DFT results

PBEsol ΔSCF on r2SCAN+rVV10 geometries run on α-cristobalite SiO2(101) surface with 4.9 single silanol groups per nm², Sb atom (in C2H7NSSb; bonded to N and S, and to O of the surface) of the adsorbed product of the step O-Sb(NMe2)2* + H2S → O-Sb(NMe2)(SH)* + HNMe2 (earlier: Sb(NMe2)3 binds at O-H and loses NMe2 as HNMe2), adsorbed at a surface density of 0.61 × 10¹⁴ per cm² (remark: not checked against measurements; the product may have lower forms; less sure, as electrons probably drifted into a level that the hole pulls down) finished: core-level Sb 3d5/2 binding-energy shift (relative to Sb bonded to 3 N in gaseous Sb(NMe2)3) = 1.19 eV